Simulation summary

| Crystal | Space group | Functional | Electron density of states mass [m_e] | Effective density of conduction states at 300 K [per cm³] | Distance to the next conduction band [eV] | Hole mass [m_e] | Hole density of states mass [m_e] | Effective density of valence states at 300 K [per cm³] |
|---|---|---|---|---|---|---|---|---|
| AgCd2GaTe4 | I-42m | r2SCAN+rVV10 | 0.092 | 6.9e+17 | 1.43 | 0.56 | 0.71 | 1.5e+19 |